Computed values

When Li2GaAlTe4 in I-4 (window: 150 450) is calculated with HSE, the dS/dΩ of the strongest Raman line within 150–450 cm⁻¹ (HSE06) is 66.5 10⁻⁹ per cm and steradian, the sum of HSE06 scattering efficiencies of all Raman peaks from 150 to 450 cm⁻¹ excluding longitudinal optical phonons is 310.6 10⁻⁹ per cm and steradian, the area of the most intense Raman band in the 150–450 cm⁻¹ range as a percentage of the full-spectrum area (HSE06) is 2 % and the maximum phonon frequency ω_max at Γ (HSE06, no NAC) is 323 cm^-1.